DFT results

## amorphous ZrSiO4, reaction Si-O + NH3 → Si-NH2 + H-O of one molecule with one Si-O bond, at one 1.68 Å bond picked as typical, with the attacked Si bonded to 4 O, and the leaving O to 2 Si and 1 Zr at angles of 87° and 123° to the bond
transition-state theory on r2SCAN+rVV10 results
remark: not checked against measurements; a learned potential made the glass; other bonds change too; may be several orders of magnitude too high; the search is unsure in glasses with a metal; the highest of 3 saddles; rough, as the saddle's unstable mode wasn't resolved; a higher saddle may lie on the way; no tunnelling or back reaction
log10 per-bond rate (s⁻¹, equilibrated with 1 bar of gas, 25 °C): -35.0

## Y2O3 in the amorphous state, reaction Y-O + NH3 → Y-NH2 + H-O of one molecule with one Y-O bond, reaction at one typical 2.44 Å bond, where the attacked Y has 6 O ligands and the departing O binds 4 Y at 100°, 106° and 142° to that bond
transition-state theory on r2SCAN+rVV10 results
remark: not checked against measurements; a learned potential made the glass; other bonds change too; the search is unsure in glasses with a metal; the attacked bond doesn't fully break; counted from a lower form of the glass; no tunnelling or back reaction
log10 per-bond rate (s⁻¹, equilibrated with 1 bar of gas, 400 °C): -6.2
log10 per-bond rate (s⁻¹, equilibrated with 1 bar of gas, 900 °C): -1.5